Computed values

Crystal, Case, Theory, r(Si–Br) for the bond being formed [Å], MBO of the forming Si–Br bond
transition structure for formation of ScBr₂I and SiH₂BrI via gas-phase ligand exchange of ScBr₃ with SiH₂I₂, on the singlet potential energy surface, ωB97X-D3(BJ), 2.56, 0.59